Calculated properties

BaPbF6 (R-3m), neutral Pb interstitial, under +1.6% of biaxial strain in the (0001) plane, 24-atom cell, from the pure elements by LAK (remark: doubtful: it includes the strain energy of another functional's geometry) → E_form -3.04 eV
TaSiAs (P4/nmm), V_Si⁰, 24-atom cell, from the pure elements by DFT (PBEsol) → E_form 2.29 eV
Ga₂TeSe (P-6m2), Seᵢ⁰, 32-atom cell, from the pure elements by DFT (LDA) (remark: doubtful: it includes the strain energy of another functional's geometry) → E_form 1.26 eV
TlGaSe₂ (thallium gallium diselenide) (P-6m2), Hᵢ⁰, 32-atom cell, from the pure elements by PET-OMAD-S+D3(BJ) (machine-learned potential) → E_form 0.69 eV
LiTi₂O₄ (I4₁/amd), Li_Ti⁰, 28-atom cell, from the pure elements by DFT (PBEsol) → E_form 1.07 eV
Fe₇Ru (P-6m2), V_Fe⁰ (site 3 of 3), 24-atom cell, Ru-rich by r2SCAN+rVV10 (remark: doubtful: it includes the strain energy of another functional's geometry) → E_form -1.89 eV
MgZnO₂ (R3m), V_O⁰ (next to 1 Mg and 3 Zn), under +3% of biaxial strain in the (0001) plane ({111} on the underlying cubic axes), 28-atom cell, from the pure elements by AM05 (remark: doubtful: it includes the strain energy of another functional's geometry) → E_form 4.72 eV
GaSe (gallium selenide), V_Ga⁰ in a sheet, 36-atom cell, Se-rich by PBE+D3 (remark: doubtful: it includes the strain energy of another functional's geometry) → E_form 1.67 eV
Ga₂PAs (P3m1), V_Ga⁰ (site 5 of 6), 36-atom cell, from the pure elements by DFT (PBE) (remark: doubtful: it includes the strain energy of another functional's geometry) → E_form 3.77 eV
TiSnSe₄ (P3m1), Snᵢ⁰, 24-atom cell, from the pure elements by PBE+D3(BJ) → E_form 0.32 eV
body-centered tetragonal carbon, V_C⁰, 32-atom cell, from the pure elements by DFT (LDA) → E_form 6.37 eV; vs lab value: C (graphite, P63/mmc): vacancy formation energy = 7 eV
NbZrO₄ (P-4m2), Zrᵢ⁰, 24-atom cell, from the pure elements by DFT (PBEsol) (remark: doubtful) → E_form 0.02 eV
In2GaSbAs2 (P3m1), neutral As interstitial, 36-atom cell, from the pure elements by DFT (PBEsol) (remark: doubtful: it includes the strain energy of another functional's geometry) → E_form 2.35 eV
CdZnSSe (Pmm2), V_S⁰, under +0.75% of biaxial strain in the (100) plane ({100} on the underlying tetragonal axes), 32-atom cell, from the pure elements by DFT (PBEsol) → E_form 2.96 eV
GaAlSb₂ (R3m), Sb_Ga⁰, 28-atom cell, from the pure elements by optB88-vdW (remark: doubtful: it includes the strain energy of another functional's geometry) → E_form 2.19 eV
Al₂GaP₃ (P3m1), Alᵢ⁰, 24-atom cell, from the pure elements by rSCAN (remark: doubtful: it includes the strain energy of another functional's geometry) → E_form 3.92 eV
YAl₂Ge₂ (P-3m1), Al_Y⁰, 30-atom cell, from the pure elements by AM05 (remark: doubtful: it includes the strain energy of another functional's geometry) → E_form 2.93 eV
AlNbO₄ (aluminum niobate) (I-4m2), Nb_Al⁰, 30-atom cell, from the pure elements by DFT (PBEsol) → E_form 1.06 eV
Ga2Al2SiO8 (C2/m), neutral Li interstitial, 39-atom cell, from the pure elements by DFT (PBEsol) → E_form 0.54 eV
antifluorite dirhodium phosphide, P_Rh⁰, 24-atom cell, Rh-rich by r2SCAN+rVV10 (remark: doubtful: it includes the strain energy of another functional's geometry) → E_form 5.30 eV
InAl₂P₂As (P3m1), As_P⁰ (next to 3 Al and 1 In), 24-atom cell, from the pure elements by DFT (PBEsol) (remark: doubtful) → E_form 0.15 eV
VCrP₂Se₈ (P1), Cr_P⁰, 36-atom cell, from the pure elements by r2SCAN+rVV10 → E_form -0.49 eV
SbNiO3 (R3), neutral Sb-on-Ni antisite (site 1 of 2), 40-atom cell, from the pure elements by DFT (r2SCAN) → E_form 2.92 eV
GeSi₅ (Imm2), Siᵢ⁰, 30-atom cell, Si-rich by DFT (PBE) (remark: doubtful: it includes the strain energy of another functional's geometry) → E_form 4.00 eV